Simulation summary

optB88-vdW//r2SCAN+rVV10 gives the reaction [CHO2]* + Hf(NMe2)4 → NMe2* + [CHO2]Hf(NMe2)3* (Hf(NMe2)4 = tetrakis(dimethylamido)hafnium) at a full inhibitor layer of HCOOH (bound by HCOOH → CHO2* + ½ H2; 6.7 per nm²) on bare (111) face of copper (1.48 nm² surface unit cell) (remark: not checked against measurements; other bonds change too) a reaction energy (from the separated reactants to the adsorbed products) of -1.86 eV. rev-vdW-DF2 predicts that CC(O)CHCO* → OCCHCO* + C* on Ru(10-11) (remark: not checked against measurements) has a reaction energy (each species adsorbed separately) of -0.85 eV. RPBE//rev-vdW-DF2 gives the splitting of adsorbed SiH₂F into adsorbed SiH₂ and one fluorine adatom on the silicon-terminated (10-11) plane of hexagonal MoSi₂ (remark: not checked against measurements; the surface itself rearranges; a pose with a barely broken bond is lower) a reaction energy (each species adsorbed separately) of -0.27 eV. optB88-vdW//r2SCAN+rVV10 gives the reaction O-[C4H12NSi]* + Zr(NMe2)4 → O-Zr(NMe2)3* + [C4H12NSi]NMe2 (Zr(NMe2)4 = tetrakis(dimethylamido)zirconium) at a full inhibitor layer of bis(dimethylamino)dimethylsilane (bound by SiMe2(NMe2)2 + H* → SiC4H12N* + C2H7N; 2.1 per nm²) on amorphous SiO2 with 4.1 OH per nm² (1.45 nm² cell) (remark: not checked against measurements; one patch of a glass that a learned potential made; the slab has a lower form) a reaction energy (from the separated reactants to the adsorbed products) of -0.05 eV and a reaction energy (from the separated reactants to the separated products) of -0.32 eV. rev-vdW-DF2 gives the reaction WH2Cp2* + O* → WH2(cyclo[CCHCHCHCH])(Cp)* + OH* on W(110) (remark: this method puts whole depositions too far uphill) a reaction energy (each species adsorbed separately) of 0.48 eV. rev-vdW-DF2//r2SCAN+rVV10 predicts that the reaction HBpin → C6H12BO2* + H* (by C-H scission; HBpin = pinacolborane) on bare (110) face of molybdenum (1.12 nm² surface unit cell) (remark: not checked against measurements) has a reaction energy (from the separated reactants to the adsorbed products, with the surface annealed) of -2.27 eV. optB88-vdW//rev-vdW-DF2 gives the reaction SiClF3* → SiClF2* + F* on Si-terminated Mo3Si(110) (remark: not checked against measurements) a reaction energy (each species adsorbed separately) of -0.71 eV. optB88-vdW//r2SCAN+rVV10 predicts that the reaction Hf(NMe2)4 → Hf(NMe2)3* + NMe2* (Hf(NMe2)4 = tetrakis(dimethylamido)hafnium) at a full inhibitor layer of bis(dimethylamino)dimethylsilane (bound by SiMe2(NMe2)2 → SiC6H17N2* + ½ H2; 0.7 per nm²) on bare (0001) face of cobalt (1.47 nm² surface unit cell) (remark: not checked against measurements; the inhibitors move aside, over an unknown barrier) has a reaction energy (from the separated reactants to the adsorbed products) of -2.20 eV. RPBE//rev-vdW-DF2 gives the reaction CCHCHCHCCHCHC* → CCHCHCHC* + CHCHC* on Rh(111) (remark: not checked against measurements) a reaction energy (each species adsorbed separately) of 0.06 eV. optB88-vdW//rev-vdW-DF2 gives the reaction Ta(NH)Cl4* → TaNCl4* + H* on N-terminated ε-TaN(10-11) (remark: this method puts whole depositions too far uphill; a bond is so stretched that an adsorbate may be little more than its pieces) a reaction energy (each species adsorbed separately) of 0.24 eV. r2SCAN+rVV10//rev-vdW-DF2 predicts that the CH(a) → C(a) + H(a) step on a TaSi₂(10-12) slab with Si termination (remark: not checked against measurements; the surface itself rearranges) has a reaction energy (each species adsorbed separately) of 0.86 eV. rev-vdW-DF2 gives the reaction NH2NH* → NHNH* + H* on Ni(111) (remark: not checked against measurements) a reaction energy (each species adsorbed separately) of 0.12 eV. optB88-vdW//rev-vdW-DF2 predicts that the reaction CH3OH* → CH2OH* + H* on Mo/N-terminated β-Mo2N(001) (remark: not checked against measurements; the program warned about an electronic state) has a reaction energy (each species adsorbed separately) of -0.11 eV. rev-vdW-DF2 gives the reaction H₂* + Cl* → HCl* + H* on Ir(111) (remark: not checked against measurements) a reaction energy (each species adsorbed separately) of 0.22 eV. ωB97M-V//r2SCAN+rVV10 predicts that the reaction CH3* + H* → CH4(g) (recombinative desorption) at two bonded surface atoms (Ga-CH3 and As-H) on otherwise clean GaAs(111)A-2×2 (surface cell area 1.66 nm²) (remark: not checked against measurements) has a reaction energy (to the separated products) of -0.42 eV, a reaction energy (to the adsorbed products, before desorption) of -0.57 eV and a desorption energy of the gaseous product of 0.16 eV. optB88-vdW//rev-vdW-DF2 gives the reaction AlHI2* → AlI2* + H* on Al/Sc-terminated Al3Sc(111) (remark: this method puts whole depositions too far uphill) a reaction energy (each species adsorbed separately) of -0.14 eV. optB88-vdW//rev-vdW-DF2 predicts that the reaction AlF* → Al* + F* on Al-terminated γ-TiAl(110) (remark: this method puts whole depositions too far uphill) has a reaction energy (each species adsorbed separately) of 0.81 eV. RPBE//rev-vdW-DF2 gives the reaction CHC* → C2* + H* on Si-terminated ZrSi2(021) (axes c < a < b) (remark: not checked against measurements) a reaction energy (each species adsorbed separately) of 0.05 eV. RPBE//r2SCAN+rVV10 predicts that the reaction SiH2Cl* + H* → SiH2* + HCl(g) (elimination from an adsorbed fragment; the group's Cl leaves with the other site's H) at two bonded surface atoms (Ge-SiH2Cl and Ge-H) on otherwise H-terminated Si(110) (surface cell area 1.25 nm²) (remark: not checked against measurements) has a reaction energy (to the separated products, at the best site found) of 1.95 eV. rev-vdW-DF2 gives the splitting of adsorbed SiI₂N(C(CH₃)(NCH₃))(CH₃) into surface-bound SiI₂ and N,N'-dimethylacetamidinate fragments on the NiSi(111) face terminated by both nickel and silicon (Me-amd: N,N'-dimethylacetamidinate) (remark: not checked against measurements; the surface itself rearranges; a bond is so stretched that an adsorbate may be little more than its pieces) a reaction energy (each species adsorbed separately) of -0.39 eV. HSE06-D3(BJ)//r2SCAN+rVV10 gives the reaction MoCl5 → MoCl4* + Cl* at a full inhibitor layer of acetylacetone (enol) (bound by Hacac + OH* → C5H7O2* + H2O; 2.0 per nm²), less one molecule per cell, on amorphous TiO2 with 4.1 OH per nm² (1.46 nm² cell) (remark: not checked against measurements; one patch of a glass that a learned potential made) a reaction energy (from the separated reactants to the adsorbed products) of -1.76 eV. HSE06-D3(BJ)//r2SCAN+rVV10 gives the ligand transfer O* + CCl4 → O-CCl3* + Cl*, which hands Cl to a top Hf atom (originally bonded to 6 O) on bare m-HfO₂(-111) surface (surface unit cell of 1.31 nm²) (remark: not checked against measurements; the ligand ends on another atom) a reaction energy (from the separated reactants to the product) of -3.34 eV. rev-vdW-DF2 gives decomposition of surface-bound SiHI to SiI* and H* on Ru/Si-terminated CsCl-type RuSi (110) (remark: not checked against measurements) a reaction energy (each species adsorbed separately) of 0.00 eV. r2SCAN+rVV10 predicts that the reaction Si-H + NH3 → Si-NH2 + H2 of one molecule with one Si-H bond in amorphous hydrogenated silicon carbide (a-SiC:H) containing 42 at.% hydrogen (Si₄₀C₄₄H₆₀ model) (single site chosen for low TS energy, bond length: 1.5 Å, attacked Si coordination: 1 H + 3 C, leaving H coordination: 1 Si) (remark: this method missed its lab check on reaction energies; the glass is a bond-switching model) has a reaction energy (from the free gas and the empty glass, with the by-product removed to the gas, negative if favourable) of -0.39 eV.